orthorhombic Y₂FeNi (Amm2) was studied in r2SCAN+SOC, where its local orbital moment on Fe for spin quantisation along the c axis equals 0.051 μB and its m_orb(Fe) for M ∥ b equals 0.046 μB.
Within r²SCAN, tetragonal Y₄Sn₂Sb (I4̄2d) is found to have a stiffness constant D in the magnon dispersion E = Dq² of 2230 meV Å² and an exchange stiffness parameter of 4.5 pJ/m.